{"compound": "BiSc3Se2Te3S", "system": "sheet", "method": "PBE+SOC", "remark": "doubtful: it includes the strain energy of another functional's geometry", "mixing energy relative to isostructural BiSc3Se2Te4 and BiSc3Se2S4 sheets [meV/atom]": -18.79}
{"compound": "CaMg", "space_group": "Cmmm", "system": "(100) surface, 3.9 Å film", "method": "PBE+D3", "E_vac − EF [eV]": 2.8}